Computed values

With HSE, we obtain for a complex of a carbon-for-oxygen substitution and a strontium-for-hafnium substitution in monoclinic hafnium(IV) oxide [P2_1/c] (charge -1, spin 1/2, on the O site with 3 Hf at a mean 2.08 Å, about C1 symmetry, nucleus: O with 3 Hf at 2.04 to 2.15 Å, 2.71 Å from the atom with the most spin) (remark: the sign means little, as η is near 1) a quadrupole coupling eQVzz/h of ¹⁷O of 0.75 MHz and a field-gradient asymmetry η of 0.99.